| Compound | Symmetry | Case | Theory | Remark | Result | experimental value |
|---|---|---|---|---|---|---|
| Pb₃SnO | Pm3̄m | fixed Ca₃SnO cell | DFT (r2SCAN) | - | electronic density of states near the Fermi level (within about 0.2 eV) 0.187 states/eV per atom | - |
| Sn4Si3C | P3m1 | +0.75% biaxial strain in the (0001) plane | DFT (LDA) | - | calculated energy band gap 0.0 eV | - |
| CaMgAgAlS4 | I-4 | - | v2-sregTM | - | hole effective mass mh* harmonically averaged over directions 1.901 m_0 | - |
| MgPb2SSe2 | P-3m1 | - | hybrid DFT (HSE06) | doubtful: it includes the strain energy of another functional's geometry | formation energy -0.8 eV atom⁻¹ | - |
| C11b Cr₂Al | I4/mmm | ε = +2% along [100], all other strain components zero | DFT (PBEsol) | without LO-TO splitting | highest Γ-point phonon frequency 387 cm^-1 | - |
| lutetium hafnate pyrochlore | - | - | MACE-MPA-0 (machine-learned potential) | - | formation energy -3.7 eV atom⁻¹ | - |
| SrCaPb₂TeSe₂S | Pm | - | evGW0@r2SCAN | - | calculated energy band gap 2.4 eV | - |
| LiNi₂Si | Fm3̄m | - | PET-OMat-S (machine-learned potential) | without LO-TO splitting | highest Γ-point phonon frequency 506 cm^-1 | - |
| HfAuZn | P6̄m2 | - | PET-OMat-S (machine-learned potential) | - | volume 18 Å³/atom | - |
| Al5P4Sb | I-4m2 | - | DFT (PBEsol) | - | vt (polycrystal) 3.772 km/s; Debye temperature (elastic) 446.5 K | - |
| TlHF₂ | R3̄m | ε = +1% along [0001], all other strain components zero | DFT (r2SCAN) | - | total energy per atom referenced to zero strain 0.221 meV/atom; tension-positive uniaxial stress 0.352 GPa | - |
| Sr₂HfSe₄ | I4/mmm | - | MACE-MPA-0 (machine-learned potential) | - | bulk modulus B 53 GPa | - |
| VNb₂Rh₃ | P4/mmm | - | SevenNet-l3i5 (machine-learned potential) | - | lowest zone-center optical phonon frequency (negative if imaginary) 71.71 cm^-1 | - |
| SO₃ (sulfur trioxide) | P6₃22 | - | DFT (r2SCAN) | - | D_calc 4.466 g/cm^3; mean nearest-neighbour distance 1.697 Å; lattice parameter a 4.218 Å; c-axis lattice parameter 3.863 Å; average nearest-neighbor distance at the 6-coordinate S site 1.697 Å | SO3 (phase not stated): density = 2.29 g/cm³ (298 K) |
| chalcopyrite GaAlP₂ | - | - | DFT (r2SCAN) | - | lowest zone-center optical phonon frequency (negative if imaginary) 118.9 cm^-1; mean κ_lat (T = 300 K) 44.90 W/m·K; phonon thermal conductivity perpendicular to the c-axis at 300 K 44.86 W/m·K; lattice contribution to the c-axis thermal conductivity at 300 K 44.97 W/m·K; average κL at 300 K (isotopically pure) 45.84 W/m·K | - |
| BaCu₂O₂ | I4₁/amd | +2.25% shear, axes [001] and [100] | hybrid DFT (HSE06) | - | calculated min. direct gap 2.575 eV | - |
| HfTiCu | P4/mmm | - | PET-OMat-S (machine-learned potential) | - | formation energy -0.1 eV atom⁻¹ | - |
| InGa₂B₂As₅ | R3m | at a pressure of 3 GPa | DFT (r2SCAN) | - | dilatation ΔV/V -3.428 % | - |
| CrPt₅ | P4/mmm | - | DFT (PBEsol) | - | lowest zone-center optical phonon frequency (negative if imaginary) 52.68 cm^-1 | - |
| WC-type molybdenum mononitride | P6̄m2 | - | PET-MAD-S 1.6 (machine-learned potential) | - | lowest zone-center optical phonon frequency (negative if imaginary) 302.3 cm^-1 | - |
| YTiNO₂ | I2₁2₁2₁ | - | DFT (PBEsol) | - | hole effective mass mh* harmonically averaged over directions 0.853 m_0; Voigt–Reuss–Hill shear modulus 99.40 GPa; VRH Young's modulus 256.0 GPa; VRH Poisson's ratio 0.288; speed of sound (longitudinal, polycrystalline) 7.888 km/s | - |
| Hf₄ZnGa | I422 | - | hybrid DFT (HSE06) | - | volume 20 Å³/atom | - |
| ZrVMo | P3m1 | - | PET-OMAD-S (machine-learned potential) | - | Voigt–Reuss–Hill shear modulus 38.44 GPa; VRH Young's modulus 106.3 GPa; elastic tensor component C11 200.6 GPa; elastic tensor component C12 158.5 GPa; elastic tensor component C13 114.7 GPa; elastic tensor component C33 188.6 GPa | - |
| cubic antiperovskite Ca₃GeO | - | - | SevenNet-0 (machine-learned potential) | - | lowest zone-center optical phonon frequency (negative if imaginary) 86.70 cm^-1 | - |